DFT results

Compound	Space group	Case	Functional	Remark	me* [m₀]
norsethite BaMgC2O6	R-3c, #167	pressure: 8 GPa	GGA-PBE	-	1.01
Sb2 Sn1 Te4	-	two-dimensional crystal	revPBE+D3	-	0.11
La1 Na1 O6 Zr2	Pmma, #51	-	r²SCAN	doubtful	0.78
ordered Ge0.25Si0.75O2	C2, #5	ε_biax = -1.2% in the (001) plane	r²SCAN	-	0.57
Ge1 O8 Si2 Sn1	Imm2, #44	-	rSCAN	-	0.33
Pb1 S3 Zr1	Pnma, #62	ε_biax = -1.2% in the (010) plane	GGA-PBE	-	0.83
Al1 Ga2 O6 Sc1	R3, #146	-	r²SCAN	-	0.40
Br1 Pb1 S2 Sb1	C2/m, #12	uniaxially strained by -1% along [100]	GGA-PBEsol	-	0.31
ordered Ge0.5Si0.5O2	Cc, #9	-	LDA	-	0.65
As3 Ga5 In1 P3	Cm, #8	-	LDA	-	0.07
Hf1 S3 Se3 Sn2	-	two-dimensional crystal	GGA-PBE	-	0.35
O6 Sn1 Ti2	C2, #5	+2% (001) biaxial strain, out-of-plane dimension fixed	GGA-PBEsol	doubtful	1.59
C1 Ge2 N4 O2 Si1	P1, #1	-	GGA-PBEsol	-	0.59
Al2 Ca1 Hf1 O6	Imm2, #44	uniaxially strained by -1.2% along [100]	GGA-PBEsol	-	1.11
O2 Sn1 Zn1	P4/nmm, #129	-	LDA	-	0.38
Pb6 Se1 Te5	P2/m, #10	+4.5% shear deformation between [100] and [001]	GGA-PBEsol	doubtful: the gap is so narrow that the bands may be inverted	0.12